Formula & Symmetry & System & Functional & Remark & Result \\
\hline
zinc-blende ZnSe & F-43m & Sn on Zn's site, charge 0, atom: Se with 3 Zn at 2.43 Å and 1 Sn at 2.82 Å, 2.8 Å from the defect & PBEsol ΔSCF on r2SCAN geometries & such values missed their lab check, which had only other elements & core-level Se 3d binding-energy shift (relative to the perfect crystal) -0.40 eV \\
diamond cubic Si & #227 & Ni–Se defect pair (Ni$_{i}$–Se$_{Si}$), charge +2, atom: Se with 1 Ni at 2.33 Å and 4 Si at 2.45 to 2.68 Å, part of the defect & HSE06 ΔSCF on r2SCAN geometries & such values missed their lab check, which had only other elements; one k-point can split like atoms by about 0.3 eV; less sure, as charge may have moved towards the hole & core-level Se 3d binding-energy shift (relative to Se on Si's site at charge 0) 1.13 eV \\